Calculated properties

Compound, Case, Method, Remark, BDE(0 K) [eV]
reaction GeN(g) → Ge(g) + N(g), parent molecule: germanium mononitride, r2SCAN-D4//ωB97X-D3(BJ), not checked against measurements; an atom's spin-orbit lowering may be too small, 3.50